Calculations on a neutral Cu interstitial in Hf2TiTe6 in R-3 (36-atom cell) with r2SCAN+D3(BJ) yield a largest shift of a host atom of 0.054 Å.
With r²SCAN, we obtain for a neutral N vacancy in AcZn2PN4 in I-42m (32-atom cell) a largest shift of a host atom of 0.141 Å.
Calculations on neutral V_Y in MgYAu2 in P4/mmm (32-site supercell) with r²SCAN yield a largest shift of a host atom of 0.316 Å.
With r2SCAN+D3(BJ), we obtain for neutral Si_i in silicon dichloride in Pnma (24-site supercell) a largest shift of a host atom of 1.434 Å.
With r²SCAN, we obtain for a neutral H interstitial in Cd8S7Se in R3m (48-atom cell) a largest shift of a host atom of 0.411 Å.
With r²SCAN, we obtain for a neutral V interstitial in NbVO5 in P4/nmm (28-atom cell) a largest shift of a host atom of 0.474 Å.
With r²SCAN, we obtain for neutral Te_i in Ba2Bi2O2Te3 in C2/m (27-site supercell) a largest shift of a host atom of 1.298 Å.
With r²SCAN, we obtain for neutral Ga_Mg in Mg6Ga5N in R-3c (24-site supercell) a largest shift of a host atom of 0.154 Å.
With r²SCAN, we obtain for neutral Te_i in La2YIn3Te6 in C2/m (36-site supercell) a largest shift of a host atom of 1.018 Å.
Calculations on neutral Sb_i in Hf3Ti7Ga3Sb3 in P-62m (32-site supercell) with r²SCAN yield a largest shift of a host atom of 0.327 Å.
With r²SCAN, we obtain for neutral H_i in Au2Bi3 in P63/mmc (30-site supercell) a largest shift of a host atom of 0.221 Å.
With r²SCAN, we obtain for neutral O_i in La3Co2Sn7 in P2/m (24-site supercell) a largest shift of a host atom of 0.539 Å.
With r²SCAN, we obtain for neutral H_i in ordered In0.875Ga0.125Sb in Pmm2 (32-site supercell) a largest shift of a host atom of 0.526 Å.
Calculations on a neutral vanadium self-interstitial in vanadium(III) fluoride in Pm-3m (32-site supercell) with r²SCAN yield a largest shift of a host atom of 0.183 Å.
Calculations on neutral Cu_i in BaPbZr2O6 in Cm (30-site supercell) with r²SCAN yield a largest shift of a host atom of 0.972 Å.
Calculations on a neutral Cl interstitial in La4CoCl5 in C2/m (30-atom cell) with r²SCAN yield a largest shift of a host atom of 0.908 Å.
Calculations on neutral H_i in BaSrAl4O8 in Imm2 (28-site supercell) with GGA-PBEsol yield a largest shift of a host atom of 0.283 Å.
With r²SCAN, we obtain for neutral As_i in Sc4As3S in Cmmm (32-site supercell) a largest shift of a host atom of 2.605 Å.
Calculations on neutral N_i in La2Sn5 in P2/m (28-site supercell) with r²SCAN yield a largest shift of a host atom of 0.370 Å.
Calculations on neutral V_Fe (4-fold site) in Fe6SiGe2 in P31m (27-site supercell) with r²SCAN yield a largest shift of a host atom of 0.234 Å.
With GGA-PBEsol, we obtain for neutral Ge_Se in Ge5S2SeTe2 in P1 (50-site supercell) a largest shift of a host atom of 0.721 Å.
Calculations on neutral H_i in KGdTe2 in R-3m (28-site supercell) with GGA-PBEsol yield a largest shift of a host atom of 0.131 Å.
With r²SCAN, we obtain for neutral In_i in ordered In0.875Al0.125Sb in Amm2 (32-site supercell) a largest shift of a host atom of 0.235 Å.
With r²SCAN, we obtain for a neutral Y interstitial in Y5Au2Sb in I4/mcm (32-atom cell) a largest shift of a host atom of 0.724 Å.